Calculated properties

Within r2SCAN+rVV10, cadmium telluride (CdTe) (space group No. 181) is found to have a Cd 4d electron count per atom (filled states) of 10, a centroid of the occupied Cd 4d PDOS (E_VBM = 0) of -8.66 eV, a Te 5s electron count per atom (filled states) of 1.9, a centroid of the occupied Te 5s PDOS (E_VBM = 0) of -10.99 eV, a Te 5p electron count per atom (filled states) of 5.0 and a centroid of the occupied Te 5p PDOS (E_VBM = 0) of -2.25 eV.